DFT results

- P-3m1 Sb2Te(0001) on F-43m BN(110): r²SCAN+rVV10 (remark: this method failed a lab check: work of separation) separation work 0.29 J/m^2